DFT results

K3Er2IrS6 in C2/m, (001) surface by r²SCAN -> surface energy γ 0.6 J m-2
ZrZnGa2 in I4/mmm, (001) facet by r²SCAN -> surface energy γ 1.2 J m-2